According to HSE06 hybrid DFT, C on Si's site next to O on C's site in 3C-SiC (space group F-43m) (3C polytype, charge +1, spin 1/2, about C3v symmetry, nucleus: C with 4 Si at 1.88 to 1.89 Å, 4.4 Å from the atom with the most spin, mean of 3 alike) has an A_iso(¹³C) of 23.8 MHz, a ¹³C anisotropic hyperfine parameter b (A∥ = a + 2b) of 1.06 MHz, a site spin magnetisation (Voronoi-cell integration) of 0.013 electrons, a s-projected spin magnetization within the atom's PAW sphere of 0.003 electrons and a p-orbital spin population in the atom's PAW sphere of 0.006 electrons.
At the HSE06 on r²SCAN geometries level, an O atom (bonded to 2 In and 2 Ga; 3.95 Å from the defect) at interstitial H (charge +1; as a hydroxyl; nearest metals In at 2.5 Å, In at 2.7 Å, In at 2.7 Å, In at 2.8 Å and In at 2.9 Å) in In-Ga-O in the amorphous phase (In:Ga at. ratio 2:1) (remark: such values missed their lab check; a learned potential made the glass) shows a nuclear quadrupole coupling constant C_Q of ¹⁷O of 2.88 MHz.
At the r²SCAN+rVV10//rev-vdW-DF2 level, HCO* dissociating to CH* + O* on Al/Cu-terminated θ-CuAl2(101) (remark: not checked against measurements; the surface itself rearranges) shows a ΔE_rxn (species adsorbed separately) of -1.55 eV.
According to TASK on r²SCAN geometries, the P-4m2 phase of Si3Ge with bismuth substituted for 0.521% of its silicon atoms (1.9×10²⁰ dopants per cm³) (ordered-alloy crystal, periodically repeated neutral dopant, C2v site next to 2 Si and 2 Ge, fixed undoped r2SCAN cell, no spin–orbit coupling) (remark: the same calculation in HSE06 missed its lab check; another form is close in energy, and other methods may prefer it) has a calculated band gap change of the undoped host at the same electron concentration in a jellium background of -0.008 eV.
At the PBEsol on HSE06 geometries level, manganese replacing aluminum in alpha-Al2O3 (charge 0, spin 2, about C1 symmetry, nucleus: O with 3 Al at 1.87 to 2.00 Å and 1 Mn at 1.88 Å, 1.88 Å from the atom with the most spin) shows an isotropic part of the ¹⁷O hyperfine tensor of 1.19 MHz, a ¹⁷O dipolar hyperfine coupling T (A∥ = a_iso + 2T) of 2.20 MHz and a site spin magnetisation (Voronoi-cell integration) of 0.038 electrons.
According to r2SCAN meta-GGA, GaSb:C (F-43m, [C] = 1.1×10²¹ cm⁻³, 6.25% of the Sb sublattice) (ordered doping with neutral centers, lattice parameters constrained to undoped r2SCAN+rVV10 values, excluding spin-orbit coupling) (remark: not checked against measurements) has an E_F depth below E_V (undoped host in the RBA, same hole density p) of 0.388 eV and a density of states at the Fermi energy for a rigid-band model of the pristine host with equal hole density of 4.8e+21 per eV per cm³.
According to PBEsol ΔSCF on r²SCAN geometries, B on N's site next to Si on B's site in h-BN (space group P63/mmc) (at the measured lattice, charge -1, atom: B with 2 B at 1.60 Å and 1 Si at 1.75 Å, part of the defect) (remark: such values missed their lab check, which had only other elements) has a B 1s binding energy shift with respect to the pristine bulk of -5.85 eV.
According to r2SCAN meta-GGA, the complex formed by rhenium replacing tungsten and chlorine replacing selenium in 2H-WSe2 (space group No. 194) (2H stacking, cell parameters taken from experiment, defect charge 0) has a W Bader charge averaged over 2 atoms located 2.5 Å from the center of the defect of 1.13 e, a Se Bader charge averaged over 3 atoms located 2.6 Å from the center of the defect of -0.49 e, a Bader charge of one Se atom 3.5 Å from the defect center of -0.54 e, a W Bader charge averaged over 2 atoms located 3.5 Å from the center of the defect of 1.10 e, a Se Bader charge averaged over 2 atoms located 3.7 Å from the center of the defect of -0.46 e and a Se Bader charge averaged over 4 atoms located 4.2 Å from the center of the defect of -0.53 e.
According to LC-ωPBE-D3(BJ)/SMD//B3LYP-D4, the H2O2-induced oxidation in water of the Ge–Si linkage in a Ge(OH)F2–SiH3 cluster representing SiGe (explicit solvation by 3 extra waters, 1 molar etchant, oxidation in more than one elementary step) (remark: this method missed its lab check; in ωB97M-V/SMD it lies below a neighboring minimum, so is no barrier from that side) has a G_rel of the 2nd TS (H transfer, 25 °C, reference: reactants at infinite separation) of -4.6 kJ/mol.
According to ωB97M-V/SMD//B3LYP-D4, aqueous WO2(OH)-NHWO2OH (before any attack on the bond shown by the dash) has a WBI of the W–N bond to the leaving group of 0.86, an IAO net charge q(W) of the central atom of 2.09 e, an IAO charge on the leaving N of -1.01 e, a highest occupied MO energy of -10.733 eV and a lowest virtual orbital energy ε_L (possibly a diffuse state) of -0.063 eV.
According to rev-vdW-DF2, the reaction Rh(MeCp)(chd)* → Rh(cyclo[C(CH2)CHCHCHCH])(chd)* + H* on Rh(211) precovered with 7.9 NH per nm² (1.78 nm² cell, chd: 1,3-cyclohexadiene) has a breaking C-H bond distance at the TS of 1.56 Å, an imaginary frequency of the transition state (magnitude, rigid slab) of 961 cm^-1, a Q_ads^TS (Bader, net) of -0.10 e and a zero-point energy correction to the forward activation energy of -0.13 eV.
According to PBEsol + non-self-consistent spin-orbit coupling on rescaled r²SCAN geometries, an unsupported (0001) film with a thickness of 1.32 nm, made of NbSi2 (space group No. 180) (6 atomic layers thick, [10-10] transport direction, T = 300 K) (remark: not checked against measurements) has a ballistic Landauer conductance per unit width at μ − E_F = -0.2 eV of 7.64 G₀/nm, a ballistic Landauer conductance per unit width at μ − E_F = -0.1 eV of 8.07 G₀/nm, a ballistic Landauer conductance per unit width at μ − E_F = +0.1 eV of 7.47 G₀/nm and a ballistic Landauer conductance per unit width at μ − E_F = +0.2 eV of 7.63 G₀/nm.
According to HSE06 hybrid DFT, silicon replacing phosphorus in AlGa3P4 (space group No. 215) (chemically ordered alloy) (remark: not converged with the cell's size; not checked against measurements) has an emission FWHM at room temperature for electron capture in charge state 0 of 0.32 eV.
At the HISS level, S on Si's site with added H near the interface of pseudomorphic Si0.75Ge0.25 on Si(001) (d_int = 3.4 Å (in Si, from interface #1)) (remark: one site in one model; shallow levels aren't counted) shows a q(E_F = E_VBM), Si0.75Ge0.25 of 1 e and an equilibrium charge state with E_F at the conduction band edge of Si0.75Ge0.25 of 0.00 e.
At the LAK on r²SCAN geometries level, an O atom (bonded to 2 Ga and 1 Zn; 1.60 Å from the defect) at an O vacancy (charge 0; the missing O was bonded to 3 Ga; nearest metals Ga at 1.5 Å, Ga at 1.9 Å, Ga at 2.1 Å, Zn at 3.2 Å and Zn at 3.6 Å) in Ga-Zn-O in the amorphous phase (Ga:Zn at. ratio 1:1) (remark: such values missed their lab check; a learned potential made the glass; includes a lasting rearrangement of the glass) shows a nuclear quadrupole coupling constant C_Q of ¹⁷O of 5.25 MHz.
According to TASK, missing O atom near the interface of a HfO2 film on Ge(001) (3.5 Å inside the a-HfO2 layer, measured from interface 2 at the lower Ge (001) face, site with 3 Hf neighbours) (remark: one site in one model; shallow levels aren't counted; the defect moves or rebonds away from this site; a lower structure may be missing) has a stable charge state at the Ge VBM of 2 e and a defect charge state with the Fermi level at the Ge conduction band edge of 0.00 e.